| Compound | Symmetry | Method | min. Si–1NN distance [Å] | Distance from Si to its farthest first-shell neighbor [Å] |
|---|---|---|---|---|
| GeSiO4 | P2_1/c | GGA-PBEsol | 1.761 | 1.841 |